compound, system, theory, remark, "ΔEB(O 1s, initial state) with respect to the pristine-film O average [eV]", initial-state O 1s core-level binding energy shift relative to the same atom in the defect-free structure [eV]
amorphous InGaZnO4 of low density (5.24 g/cm³), "O atom (bonded to 2 In and 1 Ga; 2.79 Å from the defect) at an O vacancy (charge 0; the missing O was bonded to 2 Ga and 1 Zn; nearest metals Ga at 1.4 Å, Ga at 1.6 Å, Zn at 2.2 Å, Ga at 3.3 Å and In at 3.3 Å)", r²SCAN, not checked against measurements; a learned potential made the glass; with the core hole its sign may differ, -0.23, -0.05